DFT results

Calculations on a free-standing 0.94 nm diameter [100] nanowire of Cu3Al in Pmmn (with the a axis shorter than b, 24 atoms per repeat, as Al6Cu18) with DFT-r2SCAN yield a N(EF) of 0.304 states/(eV atom).
With DFT-PBEsol, we obtain for random substitution of copper by germanium in copper in Fm-3m, cubic (defect-to-lattice-site ratio 2.9:100) a N(EF) of 0.30 states/(eV atom).
Calculations on a free-standing 0.94 nm diameter [100] nanowire of Al3Zr in I4/mmm (D023 structure, 16 atoms per repeat, as Al12Zr4) with RPBE on rescaled r2SCAN geometries (remark: its moments gain little, and may vanish with more k-points) yield a N(EF) of 0.930 states/(eV atom).
Calculations on randomly placed Re atoms on Mo sites in Mo in Im-3m (6.0 per 100 lattice sites) with DFT-PBEsol yield a N(EF) of 0.65 states/(eV atom).
With DFT-PBEsol, we obtain for randomly placed Hf atoms on Ti sites in TiSi2 in Fddd (24.8 per 100 lattice sites, or 74% of the Ti sites) a N(EF) of 0.33 states/(eV atom).
With PBEsol on rescaled r2SCAN geometries, we obtain for a free-standing 0.64 nm diameter [2-1-10] nanowire of Re in P63/mmc (6 atoms per repeat) a N(EF) of 1.39 states/(eV atom).
Calculations on an isolated [001] nanowire with a diameter of 0.92 nm, made of hafnium disilicide in Cmcm, orthorhombic (modeled as a periodic Hf5Si10 cell of 15 atoms) with RPBE on rescaled r2SCAN geometries (remark: partly reconstructed from the ideal cut) yield a N(EF) of 0.491 states/(eV atom).
Calculations on random substitution of tungsten by fluorine in wolfram in Im-3m, cubic (defect-to-lattice-site ratio 6.0:100) with r2SCAN on PBEsol geometries (remark: many defects may have changed form on relaxing) yield a N(EF) of 0.44 states/(eV atom).
With r2SCAN on PBEsol geometries, we obtain for random substitution of silicon by nickel in dinickel silicide in Pnma, orthorhombic (starting from ferromagnetic order, with defects on 36% of silicon positions, or 12.0 out of 100 sites in the crystal) (remark: a cell changed shape, which a film might not allow; this functional tends to overestimate metals' moments) a N(EF) of 0.81 states/(eV atom).
With LDA on PBEsol geometries, we obtain for structurally amorphous Ti54Si36C10 (structure obtained by quenching the liquid) (remark: some light atoms bonded to each other; a learned potential made the glass) a DOS at the Fermi level of 0.70 states/(eV atom).
Calculations on random substitution of rhodium by fluorine in rhodium aluminide in Pm-3m, cubic (6.1 defects per 100 lattice sites, i.e. 12% of the Rh sublattice) with LDA on PBEsol geometries (remark: many defects may have changed form on relaxing) yield a N(EF) of 0.22 states/(eV atom).
Calculations on a free-standing 1.32 nm thick (100) film of TaN in Fm-3m (6 atomic layers) with PBEsol + non-self-consistent spin-orbit coupling on rescaled r2SCAN geometries yield a N(EF) of 0.353 states/(eV atom).